DFT results

monoclinic HfO2 (space group P21/c), W on Hf's site next to Zr on Hf's site, charge 0, spin 1, about C1 symmetry, nucleus: Hf with 7 O at 2.04 to 2.24 Å, 3.4 Å from the atom with the most spin by HSE06 (remark: hardly checked against measurements for such a metal; the isotropic part lacks core polarization) → principal ¹⁷⁷Hf hyperfine value (smallest in size) 5.66 MHz, principal ¹⁷⁷Hf hyperfine value (middle in size) 5.98 MHz, principal ¹⁷⁷Hf hyperfine value (largest in size) 6.50 MHz